Compound  Functional  Remark  Γ_hop per path in the easiest direction at 25 °C [s⁻¹]  Γ_hop per path in the easiest direction at 100 °C [s⁻¹]  Γ_hop per path in the easiest direction at 250 °C [s⁻¹]  Γ_hop per path in the easiest direction at 400 °C [s⁻¹]
single Mo adatom on Ru(0001) with 0.25 ML Al substituted into the top layer  transition-state theory on r²SCAN+rVV10 with PBEsol's prefactor  not checked against measurements; the program warned about an electronic state; the slab's magnetism may be an artefact; the added element's arrangement is assumed  5.1e-12  3.2e-07  0.091  96
isolated Ag adatom on 2 ML of pseudomorphic Ag on W(110)  transition-state theory on r²SCAN+rVV10  not checked against measurements; a lower route may have been missed; probably depends on the cell's size; the added element's arrangement is assumed  1.1e+08  8e+08  7.5e+09  2.6e+10
single adsorbed Ir atom on Ir(111) surface-alloyed with Cu to 25% of the top layer  transition-state theory on r²SCAN+rVV10  not checked against measurements; the added element's arrangement is assumed  0.0017  1.9  6000  510000
single Ru adatom on one pseudomorphic layer of Nb grown on Mo(110)  transition-state theory on PBEsol with r²SCAN+rVV10's prefactor  not checked against measurements; the added element's arrangement is assumed  120  14000  2.9e+06  5.8e+07